PBEsol gives the band of the O-H stretch of OH bonded to Hf (one mode per cell) at the reacting site before the step O-H* + RuCp2 → O-Ru(C5H5)* + CpH on hydroxylated monoclinic HfO2(-111) slab carrying 2.3 bridging and 2.3 terminal OH groups per square nanometer (supercell cross-section 1.3 nm²) (remark: such values missed their lab check in r2SCAN+rVV10) a harmonic vibrational frequency of 3705 cm-1. r2SCAN+rVV10 predicts that a vacuum-separated Hf0.5Zr0.5O2 (101) slab containing 6 cation planes and constructed from the tetragonal structure (space group P42/nmc) (indexed on a 3.6 × 3.6 × 5.2 Å cell, Hf and Zr in alternate planes, with 2 H2O taken up on each face, doped with 2 Gd for Hf and 1 O vacancy per 45 Å² cell, dopants in the outermost cation layer at the face with the higher vacuum level before doping) (remark: not checked against measurements) has a mean CN_eff(Gd) of 6.8, an avg. bond length (Gd) of 2.320 Å, a mean net atomic charge of Gd from Bader analysis of 2.13 e, a smallest gadolinium–gadolinium spacing of 3.57 Å, a separation of the closest Gd–V_O pair of 2.00 Å and a bond-vector change averaged over bonds far from the dopants of 0.01 Å. rev-vdW-DF2//r2SCAN+rVV10 predicts that dicobalt hexacarbonyl tert-butylacetylene adsorbed on chlorinated rutile TiO2(110), with 2.6 terminal Cl and 2.6 bridging Cl per nm² (molecularly adsorbed at 0.44 per nm²) (remark: not checked against measurements; depends on the slab's thickness) has a binding energy to the surface (negative if bound) of -1.05 eV. HSE06 on r2SCAN+rVV10 geometries gives monoclinic (P21/c) Hf0.5Zr0.5O2 with Y on 9.38% of the cation sites and V on 9.38% of the cation sites (stress-free, one quasi-random Hf13Zr13Y3V3O64 cell) (remark: not checked against measurements) a calculated energy band gap (counting any defect levels) of 3.39 eV. r2SCAN predicts that Au diffusing by the vacancy mechanism in zirconium carbide (ZrC) (#225) (occupying the C lattice site, associated with a missing C atom) (remark: not checked against measurements; activation energies built on it missed their lab check) has an activation energy for migration in three dimensions of 3.56 eV and a highest transition-state energy among the impurity hops, referenced to the ground-state impurity–vacancy complex of 2.27 eV. r2SCAN predicts that an O atom (bonded to 2 In, 1 Ga and 1 Zn; 3.75 Å from the defect) at interstitial H (charge -1; as a hydroxyl; nearest metals In at 2.5 Å, In at 2.6 Å, Ga at 2.6 Å, In at 2.6 Å and In at 2.8 Å) in a-InGaZnO (In:Ga:Zn = 3:2:1) (remark: such values missed their lab check; a learned potential made the glass; it may ionize in a larger cell; metals trap two of the electrons, and in HSE06 such forms are almost never as stable as charge +1; the sign means little, as η is near 1) has an electric quadrupole coupling constant C_Q of the O-17 nucleus of -2.03 MHz and an asymmetry parameter η of the electric field gradient tensor of 0.93. r2SCAN predicts that a substitutional germanium impurity at the Σ5 (310)[001] symmetric tilt grain boundary in face-centered cubic copper (1 Ge per 0.20 nm² of GB, tension ⊥ GB, 0 K, fixed lateral cell, 40-site bicrystal, min. lateral size 3.6 Å, GB–GB distance 12 Å) has a σ̄_lat at peak normal stress, tension positive of 9.1 GPa and a τ on the boundary plane at the highest normal stress of 0.0 GPa. HSE06 (relaxed in HSE06) + transition-state theory with r2SCAN prefactors predicts that hydrogen interstitial defect in amorphous In-Ga-Zn oxide of metal composition In:Ga:Zn = 1:4:1 (sample-averaged) (remark: a learned potential made the glass; the activation energy is too high, to judge by measurements) has a log10 diffusion coefficient (cm²/s) of the defect with charge +1 at T = 100 °C of -19.6. r2SCAN gives an H atom (of a hydroxyl; nearest O at 1.038 and 1.42 Å; its O has Zn at 1.92 Å (which has 4 O), Zn at 2.01 Å (4 O), Zn at 2.09 Å (5 O)) at interstitial H (charge -1; as a hydroxyl; nearest metals Zn at 2.2 Å, Zn at 2.4 Å, Zn at 2.4 Å, Zn at 2.5 Å and Zn at 2.6 Å) in non-crystalline Ga-Zn oxide of metal composition Ga:Zn = 1:2 (remark: such values missed their lab check, which had only other elements; a learned potential made the glass; metals trap two of the electrons, and in HSE06 such forms are almost never as stable as charge +1; includes a lasting rearrangement of the glass) a C_Q(²H) of 0.119 MHz and an asymmetry parameter η of the electric field gradient tensor of 0.18. r2SCAN predicts that an In atom (bonded to 6 O; 3.96 Å from the defect) at an O vacancy holding one H (charge +1; as H on metal; the missing O was bonded to 3 Ga; nearest metals Ga at 1.9 Å, Ga at 2.3 Å, Ga at 2.7 Å, Ga at 2.9 Å and Ga at 2.9 Å) in non-crystalline In-Ga oxide of metal composition In:Ga = 1:2 (remark: not checked against measurements; a learned potential made the glass; without the cell's charged background, about 0.2 eV higher per unit of positive charge; with the core hole its sign may differ) has a ΔEB(In 1s, initial state) with respect to the pristine-film In average of -0.57 eV and an In 1s binding energy shift in the initial-state approximation, relative to the same atom without the defect of -0.04 eV. HSE06-D3(BJ)//r2SCAN+rVV10 gives the etch step H(g) → H (on the site's neighbour Si), with the surface's Si-Si parted (the first reaction of H• near the Si-Si back bond of (*Si)2(*SiH)SiH; biaxially strained by -2%) on Si(100)-(2×1), with one H on each dimer atom (1.14 nm² cell) (remark: not checked against measurements) a ΔE_rxn from isolated reactants to product of -0.93 eV. r2SCAN+rVV10 on rescaled rev-vdW-DF2 geometries predicts that one Sc atom replacing one Al atom 4.0 Å under the Al-terminated (110) face of Al3Ti (remark: the same calculation in rev-vdW-DF2 missed its lab check on pure metals) has a substitutional energy of Sc at the Al site (μ_Sc and μ_Al from the pure solids) of 0.66 eV. r2SCAN-D4/SMD//B3LYP-D4 predicts that the aqueous cleavage of the Ge-O bond of Ge(GeH3)3-OH (a cluster model of germanium) by HF2⁻ (associative attack at 1 molar etchant, with 3 more water molecules included explicitly) (remark: this method missed its lab check) has a largest free energy barrier at 25 °C measured from the reactants or any preceding minimum of 42.5 kJ mol⁻¹ and a decadic logarithm of the Eyring–Polanyi rate per bond in s⁻¹ at 25 °C with etchant at 1 mol dm⁻³ of 5.3. HISS gives interstitial H next to interstitial O in zinc-blende SiGe (F-43m) (an ordered alloy, net spin 1 μB at charge 0 and 0 μB at charge -1) (remark: one charge is never the lowest (negative U); the carrier changes its orbital on the way; such barriers missed their lab check, and real ones can be far lower) an electron capture barrier Eb (classical, CCD, initial charge state q = 0) of 0.01 eV, an Eb (Marcus), electron capture, q = 0 of 0.01 eV and a hole capture barrier from Marcus theory (initial charge state -1) of 0.03 eV. r2SCAN+rVV10 gives one Pb atom adsorbed on the bare (0001) surface of α-Al2O3 a nearest-neighbor O distance at the saddle point of the minimum-barrier hop of 2.52 Å, a perpendicular height at the transition state for the most favourable hop, referenced to the clean surface's highest atom of 2.09 Å, a Bader charge at the saddle point for the most favorable hop of 0.18 e and an absolute Hirshfeld spin moment of the adatom at the saddle point of the easiest hop of 0.00 Bohr magnetons. optB88-vdW//rev-vdW-DF2 gives H2* → 2 H* on the Al-terminated (100) surface of NiAl (remark: the same calculation in rev-vdW-DF2 missed its lab check) an activation barrier relative to the adsorbed reactant of 0.22 eV and a saddle-point energy with respect to the gaseous reactant of 0.17 eV. LC-ωPBE-D3(BJ)/SMD//B3LYP-D4 predicts that the aqueous cleavage of the Si-O bond of Si(OH)2F-OSi(OH)3 (a cluster model of SiO2) by F⁻ (6 further explicit waters, etchant at 1 mol/L, associative path) (remark: this method missed its lab check) has a largest free energy barrier at 25 °C measured from the reactants or any preceding minimum of 63.1 kJ mol⁻¹ and a decadic logarithm of the Eyring–Polanyi rate per bond in s⁻¹ at 25 °C with etchant at 1 mol dm⁻³ of 1.7. r2SCAN ΔSCF on r2SCAN+rVV10 geometries gives a Zr atom (in Cl3Zr; bonded to 3 Cl, and to 2 O of the surface) of the adsorbed product of the step O-H* + ZrCl4 → O-ZrCl3* + HCl on Ge(100)-(2×1), with one OH and one H on each dimer, and every OH on the same side of the row (coverage 0.78 per nm²) (remark: not checked against measurements; the product may have lower forms; less sure, as electrons probably drifted into a level that the hole pulls down; less sure for a transition metal in a compound) a ΔEB(Zr 3d5/2) relative to Zr bound to 4 Cl in ZrCl4(g) of -2.87 eV and a Zr 3d5/2 final-state shift (screening part only) vs. Zr bonded to 4 Cl in ZrCl4(g) of -1.63 eV. scalar-relativistic Hartree-Fock predicts that the Ta + Pb system (two neutral atoms in free space) (lowest-energy state found, with respect to the isolated atoms) (remark: not checked against measurements; lacks spin-orbit coupling, which matters here) has a pair potential V(r) at r = 2 Å of 6.469 eV, a pair potential V(r) at r = 2.2 Å of 2.414 eV and a pair potential V(r) at r = 2.4 Å of 0.295 eV. rev-vdW-DF2 predicts that the reaction Ir(MeCp)* + O* → Ir* + cyclo[C(CH3)CH(O)CHCHCH]* on Ir(100) (remark: this method missed its lab check; the saddle is only one stage's, and another may be higher; DFT didn't follow the whole path) has an Ea relative to separately adsorbed reactants of 2.49 eV. RPBE//rev-vdW-DF2 predicts that the reaction AlH3(N(CH3)3)* → AlH2(N(CH3)3)* + H* on Al-terminated Al3Ta(110) precovered with 7.2 Br per nm² (cell cross-section 1.4 nm^2) (remark: the layer has a lower arrangement that the search missed; the surface itself rearranges; may include a further rebuilding of the surface; it binds differently on the clean surface; the clean surface's value is doubtful) has a transition-state destabilisation relative to the clean surface, both energies referenced to the gas (positive = less stable) of 1.84 eV. HSE06-D3(BJ)//r2SCAN+rVV10 predicts that the ligand transfer F* + Sn(acac)2 → acac* + SnF(acac), which hands acac to a top Sn atom (originally bonded to 5 O and 1 F) on surface-fluorinated rutile-type SnO2(110) with an areal F density of 9.3 nm⁻² (1.29 nm^2 surface supercell) (remark: r2SCAN+rVV10 missed its lab check on barriers; a higher saddle may lie on the way; a lower path may exist; a structure isn't fully relaxed; its electronic state is in doubt; sensitive to the slab's thickness; the saddle may be that of another motion) has an Ea,overall (largest rise from any state to a later one, incl. desorption) of 3.34 eV. r2SCAN gives an extra Mg atom in amorphous Ta39Al14N47 (relaxed from the largest voids, mean over sites) (remark: this method missed its lab check; a learned potential made the glass; single hops understate the barrier to diffusion) an activation energy of the lowest-barrier elementary jump of 1.45 eV and an E_sol(TS) of the lowest-barrier hop, ref. bulk Mg of 2.21 eV. r2SCAN gives polar orthorhombic (Pca21) ZrO2 with Al on 6.25% of the cation sites and H on 3.12% of the anion sites (stress-free, one quasi-random Zr30Al2O62H2 cell) (remark: not checked against measurements) an a-axis length of 5.285 Å, a lattice parameter b of 5.044 Å and a c-axis length of 5.059 Å. B3LYP-D4/C-PCM with 12 explicit outer waters predicts that [TeO2(H3SiO4)(OH)3]²⁻(aq) (octahedral, singlet, ligand bound by 1 O, protonated at O ×3; ligand, in any protonation state: silicate) has an average distance between Te and the ligand's coordinating O of 2.041 Å, an average Te–O(oxo) bond length of 1.899 Å, an average Te–OH bond length of 2.008 Å, a count of donated hydrogen bonds to outer-sphere water of 4 and a number of H-bonds accepted by the solute from the outer waters of 9. CCSD(T)//ωB97X-D3(BJ) gives the gas-phase dissociative ionization e⁻ + AsMe2(SiMe3) → AsMe2⁺ + SiMe3 + 2 e⁻ (remark: not checked against measurements) an Eth (thermochemical, 0 K) of 10.71 eV. HSE06 on r2SCAN geometries predicts that an O atom (bonded to 3 In and 1 Zn; 3.14 Å from the defect) at an O vacancy holding one H (charge -1; as H on metal; the missing O was bonded to 4 In; nearest metals In at 2.0 Å, In at 2.0 Å, In at 2.5 Å, In at 2.5 Å and Zn at 3.4 Å) in a-InGaZnO (In:Ga:Zn = 10:1:1) (remark: such values missed their lab check; a learned potential made the glass; it may ionize in a larger cell; metals trap two of the electrons, and in HSE06 such forms are almost never as stable as charge +1) has an electric quadrupole coupling constant C_Q of the O-17 nucleus of 2.26 MHz. CCSD(T)//ωB97X-D3(BJ) predicts that the protolytic elimination of CH4 from B(CH3)2(OCH3) + CH3OH to form B(CH3)(OCH3)2 in the gas phase has a ΔrH(298 K) of -136.9 kJ mol⁻¹. B3LYP-D4/C-PCM gives the cleavage of the Ge–O bond by H2O2 (O–O bond retained) in water for the Ge(SiH3)3-OH cluster model of SiGe (3 extra explicit H2O, [etchant] = 1 M, direct route, no adduct) (remark: this method missed its lab check) a ΔG(lower → upper point) at T = 25 °C using the barrier-determining pair from ωB97M-V of 98.7 kJ mol⁻¹. harmonic transition-state theory on optB88-vdW//rev-vdW-DF2 predicts that the reaction SiH3CH3* → CH3* + SiH3* on Ru/Si-terminated CsCl-type RuSi(110) precovered with 8.2 CH3 per nm² (cell cross-section 0.97 nm^2) (remark: the same calculation in rev-vdW-DF2 missed its lab check on clean surfaces' barriers; the saddle has no imaginary mode on a rigid slab; the surface itself rearranges; the layer rearranges into a higher form than its reference, and a lower one may exist; the saddle is mainly another motion than the bond's breaking) has a common logarithm of the reaction probability per surface collision from the gas phase at 300 °C, layer blocking not included of -22.6. RPBE on r2SCAN geometries predicts that Zr diffusing by the vacancy mechanism in ruthenium aluminide (RuAl) (#221) (initial Zr substitution on the Ru sublattice with an Ru vacancy, most stable pair places Zr on an Al site, chemical-potential bounds set by the pure elements or zero vacancy formation energy, no other compounds considered) (remark: the same calculation in r2SCAN missed its lab check; an upper bound; diffusion in real samples may be far faster) has a Ru-rich activation energy for diffusion via equilibrium vacancies of 3.61 eV and an Al-rich activation energy for diffusion via equilibrium vacancies of 2.34 eV. RPBE on rescaled r2SCAN geometries gives the Cl_Mo-H_i pair in molybdenum (Mo) (#229) (supercell of 108 sites, pair distance 3.29 Å, 1 shared host neighbour, H with 4 neighbouring Mo) (remark: not checked against measurements) a binding energy Eb (positive values indicate an attractive interaction) of 0.035 eV.